DFT results

[r2SCAN+U] FeCa2O4 (space group I4_1/acd, no. 142): density of states at the Fermi level = 0.096 per eV per atom
[r²SCAN] K3CuC4N4 (space group R3c, no. 161): per-atom electron population of the occupied N(2p) states = 3.7, occupied N 2p band centre relative to the VBM = -3.30 eV